Calculated properties

r2SCAN on HSE06 geometries run on monoclinic HfO2, defect pair of indium on the hafnium site and aluminum on the hafnium site (InHf–AlHf), charge -1, spin 1/2, about C1 symmetry, nucleus: Hf with 7 O at 2.07 to 2.21 Å, 3.13 Å from the atom with the most spin (remark: this charge is never the stable one; the isotropic part lacks core polarization) finished: isotropic ¹⁷⁷Hf hyperfine coupling a = -8.27 MHz, axial ¹⁷⁷Hf hyperfine coupling b (A∥ = a + 2b) = -0.35 MHz